Simulation summary

At the r2SCAN and r2SCAN+rVV10 level, LiBaSb (P63/mmc) shows a high-frequency dielectric constant of 8.53, a vibrational part of the static dielectric constant of 10.8, a refraction index of 2.92, a refractive index anisotropy (Δn) of 0.153, an optical reflectivity at photon energies below E$_{g}$ of 0.240 and an α$_{e}$ of 16.2 Å³ per formula unit.

At the r2SCAN level, Ca$_{3}$Be$_{2}$(HPO$_{4}$)$_{2}$(PO$_{4}$)$_{2}$·4H$_{2}$O (P-1, #2) shows a high-frequency dielectric constant of 2.52, a vibrational part of the static dielectric constant of 4.73, a refraction index of 1.59, a refractive index anisotropy (Δn) of 0.030, an optical reflectivity at photon energies below E$_{g}$ of 0.052 and an α$_{e}$ of 30.7 Å³ per formula unit. Experiment gives Ca3Be2(HPO4)2(PO4)2·4H2O (P-1) a refractive index of 1.588 (parafransoletite, at 589 nm, greatest principal value).

According to r2SCAN+U+rVV10 and HSE06, TiOCl (Pmmn) has a high-frequency dielectric constant of 3.75, a vibrational part of the static dielectric constant of 7.03, a refraction index of 1.94, a refractive index anisotropy (Δn) of 0.178, an optical reflectivity at photon energies below E$_{g}$ of 0.102 and an α$_{e}$ of 5.86 Å³ per formula unit.

At the HSE06 level, SrCaGa4O8 (Imm2) shows a high-frequency dielectric constant of 3.12, a refraction index of 1.77, a refractive index anisotropy (Δn) of 0.051, an optical reflectivity at photon energies below E$_{g}$ of 0.077 and an α$_{e}$ of 18.7 Å³ per formula unit.

According to HSE06, BiMnVO$_{5}$ (bismuth manganese vanadium oxide) (P-1, #2) has a high-frequency dielectric constant of 4.52, a refraction index of 2.13, a refractive index anisotropy (Δn) of 0.166, an optical reflectivity at photon energies below E$_{g}$ of 0.130 and an α$_{e}$ of 14.6 Å³ per formula unit.

According to PBEsol+U, Ca$_{4}$IrO$_{6}$ (calcium iridium oxide) (R-3c, #167) has a high-frequency dielectric constant of 7.82, a vibrational part of the static dielectric constant of 11.4, a refraction index of 2.80, a refractive index anisotropy (Δn) of 0.341, an optical reflectivity at photon energies below E$_{g}$ of 0.224 and an α$_{e}$ of 22.8 Å³ per formula unit.

At the HSE06 level, BaHgO$_{2}$ (barium mercury oxide) (R-3m, #166) shows a high-frequency dielectric constant of 3.22, a refraction index of 1.80, a refractive index anisotropy (Δn) of 0.260, an optical reflectivity at photon energies below E$_{g}$ of 0.081 and an α$_{e}$ of 9.69 Å³ per formula unit.

At the r2SCAN level, La$_{2}$OS$_{2}$ (Pnma, #62) shows a high-frequency dielectric constant of 5.56, a vibrational part of the static dielectric constant of 13.8, a refraction index of 2.36, a refractive index anisotropy (Δn) of 0.109, an optical reflectivity at photon energies below E$_{g}$ of 0.164 and an α$_{e}$ of 16.8 Å³ per formula unit.

At the HSE06 level, MgMnHfS$_{4}$ (magnesium manganese hafnium sulfide) (Imma, #74) shows a high-frequency dielectric constant of 5.76, a refraction index of 2.40, a refractive index anisotropy (Δn) of 0.197, an optical reflectivity at photon energies below E$_{g}$ of 0.170 and an α$_{e}$ of 21.9 Å³ per formula unit.

At the r2SCAN+U and HSE06 level, monazite CePO$_{4}$ shows a high-frequency dielectric constant of 3.27, a vibrational part of the static dielectric constant of 8.94, a refraction index of 1.81, a refractive index anisotropy (Δn) of 0.050, an optical reflectivity at photon energies below E$_{g}$ of 0.083 and an α$_{e}$ of 7.78 Å³ per formula unit. When it is measured, the refractive index is 1.8 (monazite, at 589 nm, single rounded value).

At the HSE06 level, Lu2Sn2O7 (Fd-3m) shows a high-frequency dielectric constant of 3.86, a refraction index of 1.97, a refractive index anisotropy (Δn) of 0.000, an optical reflectivity at photon energies below E$_{g}$ of 0.106 and an α$_{e}$ of 15.9 Å³ per formula unit.

According to r2SCAN, Sr$_{5}$Ga$_{6}$O$_{14}$ (strontium gallium oxide) (P2$_{1}$/c, #14) has a high-frequency dielectric constant of 3.26, a vibrational part of the static dielectric constant of 7.57, a refraction index of 1.81, a refractive index anisotropy (Δn) of 0.011, an optical reflectivity at photon energies below E$_{g}$ of 0.083 and an α$_{e}$ of 37.3 Å³ per formula unit.

According to r2SCAN, CsC$_{4}$O$_{3}$N$_{2}$H$_{4}$I (P-1, #2) has a high-frequency dielectric constant of 2.63, a vibrational part of the static dielectric constant of 2.01, a refraction index of 1.62, a refractive index anisotropy (Δn) of 0.172, an optical reflectivity at photon energies below E$_{g}$ of 0.056 and an α$_{e}$ of 20.0 Å³ per formula unit.

According to r2SCAN and r2SCAN+rVV10, Sb$_{16}$Se$_{21}$S$_{3}$ (P-1, #2) has a high-frequency dielectric constant of 14.1, a refraction index of 3.76, a refractive index anisotropy (Δn) of 1.050, an optical reflectivity at photon energies below E$_{g}$ of 0.336, an α$_{e}$ of 214 Å³ per formula unit and a maximum polar-mode LO frequency ω$_{LO}$ of 314 cm⁻¹.

At the HSE06 level, BaO$_{2}$ (barium oxide) (Pnma, #62) shows a high-frequency dielectric constant of 3.31, a refraction index of 1.82, a refractive index anisotropy (Δn) of 0.057, an optical reflectivity at photon energies below E$_{g}$ of 0.084 and an α$_{e}$ of 5.19 Å³ per formula unit. In experiments on BaO2 (I4/mmm), the refractive index is 1.85 (at 589 nm, greatest principal value).

At the r2SCAN level, Ag$_{2}$GaBS$_{4}$ (I-4, #82) shows a high-frequency dielectric constant of 6.66, a vibrational part of the static dielectric constant of 2.71, a refraction index of 2.58, a refractive index anisotropy (Δn) of 0.083, an optical reflectivity at photon energies below E$_{g}$ of 0.195 and an α$_{e}$ of 23.4 Å³ per formula unit.

At the r2SCAN level, InTaO4 (C2/m) shows a high-frequency dielectric constant of 3.92, a vibrational part of the static dielectric constant of 10.5, a refraction index of 1.98, a refractive index anisotropy (Δn) of 0.095, an optical reflectivity at photon energies below E$_{g}$ of 0.108 and an α$_{e}$ of 10.1 Å³ per formula unit.

At the HSE06 level, Sr$_{2}$TaN$_{3}$ (strontium tantalum nitride) (C2/c, #15) shows a high-frequency dielectric constant of 5.04, a refraction index of 2.25, a refractive index anisotropy (Δn) of 0.059, an optical reflectivity at photon energies below E$_{g}$ of 0.147 and an α$_{e}$ of 14.6 Å³ per formula unit.

At the HSE06 level, CaMgGe (calcium magnesium germanide) (Pnma, #62) shows a high-frequency dielectric constant of 15.6, a refraction index of 3.95, a refractive index anisotropy (Δn) of 0.241, an optical reflectivity at photon energies below E$_{g}$ of 0.356 and an α$_{e}$ of 13.7 Å³ per formula unit.

According to r2SCAN and r2SCAN+rVV10, Ca$_{4}$BiNTe (Cmcm, #63) has a high-frequency dielectric constant of 7.69, a vibrational part of the static dielectric constant of 9.56, a refraction index of 2.77, a refractive index anisotropy (Δn) of 0.101, an optical reflectivity at photon energies below E$_{g}$ of 0.221 and an α$_{e}$ of 30.2 Å³ per formula unit.

According to HSE06, Li$_{4}$IrO$_{5}$ (lithium iridium oxide) (P-1, #2) has a high-frequency dielectric constant of 4.86, a refraction index of 2.21, a refractive index anisotropy (Δn) of 0.217, an optical reflectivity at photon energies below E$_{g}$ of 0.141 and an α$_{e}$ of 11.8 Å³ per formula unit.

At the HSE06 level, ThOTe (P4/nmm, #129) shows a high-frequency dielectric constant of 7.61, a refraction index of 2.76, a refractive index anisotropy (Δn) of 0.390, an optical reflectivity at photon energies below E$_{g}$ of 0.219 and an α$_{e}$ of 12.0 Å³ per formula unit.

At the HSE06 level, Ca$_{4}$Bi$_{2}$Te (calcium bismuth telluride) (I-42d, #122) shows a high-frequency dielectric constant of 9.49, a refraction index of 3.08, a refractive index anisotropy (Δn) of 0.013, an optical reflectivity at photon energies below E$_{g}$ of 0.260 and an α$_{e}$ of 38.4 Å³ per formula unit.

At the HSE06 level, Ba$_{3}$Er$_{4}$O$_{9}$ (barium erbium oxide) (R32, #155) shows a high-frequency dielectric constant of 3.70, a refraction index of 1.92, a refractive index anisotropy (Δn) of 0.026, an optical reflectivity at photon energies below E$_{g}$ of 0.100 and an α$_{e}$ of 29.9 Å³ per formula unit.